Computed values

compound	symmetry	case	functional	result
Pd3Fe	Pm-3m	on the lattice of Ni3Fe	DFT-PBE	θD from the mean sound velocity 528.3 K
IrCuAl6	P-6m2, hexagonal	at 3 GPa	DFT-PBE	electronic density of states near the Fermi level (within about 0.2 eV) 0.328 states/eV per atom